Simulation summary

According to r²SCAN+D3(BJ), InSeS2 (P1, #1) has a calculated density of 4.118 g/cm^3, a mean nearest-neighbor separation of 2.328 angstrom, an a of 3.973 angstrom, a b of 6.691 angstrom, a c of 8.529 angstrom and a mean separation ⟨d⟩ between selenium and its 2 closest neighbors of 2.330 angstrom.

At the HISS+SOC level, AlInGa2As3Sb (Amm2, #38) ((001)-plane biaxial strain: +4.5%) shows an atomic volume of 26 Å^3/atom.

According to r²SCAN, CdZn3W4O16 (P2) (+2% biaxial strain in the (100) plane) has an ε_⊥ (normal to the (100) plane) of -1.562 %.

At the MACE-MPA-0 (machine-learned potential) level, Zr2Zn (P63/mmc, #194) shows a formation enthalpy of -0.2 eV per atom.